Calculated properties

Compound  Case  Theory  Remark  ¹⁷O C_Q [MHz]
am-InGaZnO4  O atom (bonded to 2 Ga and 1 Zn at 1.84 to 1.95 Å), defect-free, quenched sample 1  r²SCAN with semicore states  such values missed their lab check; a learned potential made the glass  5.13